Computed values

[r2SCAN+rVV10] C18H14N2 (P2_1, #4): distance to the next valence band = 0.00 eV